First-principles data

SevenNet-0 (machine-learned potential) predicts that the (111) surface of L12 Pt3Ni (space group Pm-3m) (6.7 Å film) (remark: not the ground state) has a specific surface energy of 1.75 J/m2. SevenNet-l3i5 (machine-learned potential) gives a (1 1 0) slab of B19 AuTi martensite (7.3 Å film) a specific surface energy of 1.12 J/m2. PBEsol gives a (0 1 0) slab of Mo₂NbW₂ (space group Fmmm, no. 69) (4.5 Å film) a specific surface energy of 3.06 J/m2. PET-OMat-S (machine-learned potential) predicts that a (11-20) slab of Co₂Ge₂Ni (space group P3m1, no. 156) (3.8 Å film) has a specific surface energy of 1.26 J/m2. PBE predicts that a (11-20) slab of AlGa₂PSb₂ (space group P3m1, no. 156) (8.4 Å film) (remark: doubtful: it includes the strain energy of another functional's geometry) has a specific surface energy of 0.45 J/m2. PBEsol gives a (11-20) slab of wurtzite mercuric selenide (8.7 Å film) a specific surface energy of 0.17 J/m2. SevenNet-0 (machine-learned potential) gives a (0001) slab of HfNi₃ (space group P6₃/mmc, no. 194) (10.7 Å film) a specific surface energy of 1.72 J/m2. PBE predicts that a (0001) slab of Fe₃Sn (space group P6₃/mmc, no. 194) (8.5 Å film) (remark: doubtful: it includes the strain energy of another functional's geometry) has a specific surface energy of 1.32 J/m2. PBEsol gives a (1 0 0) slab of CoSiV (space group Pnma, no. 62) (8.8 Å film) a specific surface energy of 3.48 J/m2. PBE predicts that a (0 1 0) slab of BaBiLa (space group Imm2, no. 44) (10.4 Å film) has a specific surface energy of 0.41 J/m2. rev-vdW-DF2 gives a (1 1 0) slab of AgCu (space group P4/nmm, no. 129) (7.9 Å film) (remark: doubtful: it includes the strain energy of another functional's geometry) a specific surface energy of 1.30 J/m2. MACE-MPA-0 (machine-learned potential) predicts that a (11-20) slab of CoNiPt (space group P3m1, no. 156) (3.9 Å film) has a specific surface energy of 2.08 J/m2. PBEsol gives the (100) surface of CaMnBi2 (space group P4/nmm) (4.5 Å film) (remark: not the ground state) a specific surface energy of 0.56 J/m2. PBE gives a (10-10) slab of tungsten mononitride (WN) (space group P6₃mc, no. 186) (5.0 Å film) (remark: doubtful: it includes the strain energy of another functional's geometry) a specific surface energy of 1.05 J/m2. PET-OMAD-S (machine-learned potential) predicts that a (10-10) slab of ordered Hf₀.₅Zr₀.₅ (space group R-3m, no. 166) (4.5 Å film) has a specific surface energy of 1.60 J/m2. PBE gives a (0 1 0) slab of CNTi₂ (space group C2/m, no. 12) (7.5 Å film) (remark: doubtful: it includes the strain energy of another functional's geometry) a specific surface energy of 3.28 J/m2. PBEsol predicts that the (11-20) surface of TaTiSi2 (space group R-3m) (7.1 Å film) has a specific surface energy of 2.05 J/m2. MACE-MPA-0 (machine-learned potential) predicts that a (11-20) slab of AsHg₂I (space group R3m, no. 160) (6.7 Å film) has a specific surface energy of 0.04 J/m2. SCAN predicts that a (11-20) slab of As₂BeSn (space group R3m, no. 160) (6.0 Å film) (remark: doubtful: it includes the strain energy of another functional's geometry) has a specific surface energy of 0.74 J/m2. r2SCAN predicts that a (0001) slab of In₃Ni₂ (space group P-3m1, no. 164) (10.7 Å film) (remark: doubtful: it includes the strain energy of another functional's geometry) has a specific surface energy of 1.18 J/m2. PET-OMAD-S (machine-learned potential) predicts that a (0 1 0) slab of ordered Ga₀.₄Al₀.₆P₀.₆As₀.₄ (space group Cm, no. 8) (5.9 Å film) has a specific surface energy of 0.90 J/m2. PBEsol predicts that a (1 1 0) slab of rutile germanium oxide (6.3 Å film) has a specific surface energy of 0.83 J/m2. PBE predicts that a (1 1 0) slab of GeNiSi (space group F-43m, no. 216) (4.0 Å film) has a specific surface energy of 0.98 J/m2. LDA predicts that the (0001) surface of layered hexagonal AlN (space group P63/mmc) (14.6 Å film) (remark: doubtful: it includes the strain energy of another functional's geometry) has a specific surface energy of 1.15 J/m2. EAM (force field) gives the (110) surface of B2 CoAl (space group Pm-3m) (3.9 Å film) a specific surface energy of 3.05 J/m2. PBE predicts that a (1 1 1) slab of nickel disilicide (NiSi₂) (space group Fm-3m, no. 225) (9.3 Å film) (remark: doubtful: it includes the strain energy of another functional's geometry) has a specific surface energy of 0.99 J/m2. PBE predicts that the (100) surface of SrZnNF (space group P4/nmm) (3.7 Å film) (remark: doubtful: it includes the strain energy of another functional's geometry) has a specific surface energy of 0.58 J/m2. MACE-MPA-0+D3(BJ) (machine-learned potential) predicts that a (0 1 0) slab of Al₂GaN₃ (space group Imm2, no. 44) (18.7 Å film) has a specific surface energy of 2.59 J/m2. PET-OMat-S (machine-learned potential) predicts that a (11-20) slab of CNTiV (space group R3m, no. 160) (5.8 Å film) has a specific surface energy of 2.56 J/m2. PBE predicts that a (10-10) slab of ordered W₀.₅Mo₀.₅N (space group P-3m1, no. 164) (7.3 Å film) (remark: doubtful: it includes the strain energy of another functional's geometry) has a specific surface energy of 2.01 J/m2. MACE-MPA-0 (machine-learned potential) predicts that a (11-20) slab of CoNiRu (space group P3m1, no. 156) (6.4 Å film) has a specific surface energy of 2.43 J/m2. PBE gives a (1 0 0) slab of IrNiSi₂ (space group Pmn2₁, no. 31) (7.0 Å film) a specific surface energy of 1.98 J/m2.